First-principles data

Cu2SiSeS3 (P1) by PET-OMAD-S (machine-learned potential) => E_form -0.34 eV/atom